First-principles data

When dissociative ionization of gaseous RhCl(CO)2 by electron impact to give RhCl(CO) + CO⁺ + 2 e⁻ is calculated with r²SCAN-D4//ωB97X-D3(BJ) (remark: not checked against measurements; a ground state's spin is unsure), the 0 K thermochemical limit for the reaction is 16.04 eV.

We ran ωB97M-V//ωB97X-D3(BJ) on the gas-phase dissociative ionization e⁻ + ZrCl2(NMe2) → ZrCl2 + NMe2⁺ + 2 e⁻ (remark: not checked against measurements; a ground state's spin is unsure; the ion is taken intact, though it has a lower isomer) and found that its 0 K thermochemical limit for the reaction is 12.91 eV.